Compound & Space group & Case & Method & Transition level above valence band (0/-1) [eV] & Transition level below conduction band (0/-1) [eV] \\
\hline
ordered CdSe0.2S0.8 & R3m & lithium replacing cadmium (LiCd), crystallographic site 3a located at 0, 0, 0.4 & r2SCAN+rVV10 with HSE06 band edges & 0.14 & 1.57 \\